According to PET-OMAD-S+D3(BJ) (machine-learned potential), high cristobalite (SiO2) ((111) in-plane biaxial strain of -1%) has a lowest q = 0 optical phonon frequency ν_opt (minus sign if imaginary) of -129.2 cm⁻¹.

According to DFT (PBE), a nanosheet of NbSe2 (biaxial strain ε_∥ = +2.4%) has a lowest q = 0 optical phonon frequency ν_opt (minus sign if imaginary) of 116.5 cm⁻¹.

At the DFT (PBE) level, MgZnSe2 (space group R3m) shows a lowest q = 0 optical phonon frequency ν_opt (minus sign if imaginary) of 51.90 cm⁻¹.

At the PET-MAD-S 1.6 (machine-learned potential) level, Ag2FI (space group R-3m, rhombohedral) (remark: doubtful: it relaxed to a cell whose proportions differ from the given one's by over 8%) shows a lowest q = 0 optical phonon frequency ν_opt (minus sign if imaginary) of 54.94 cm⁻¹.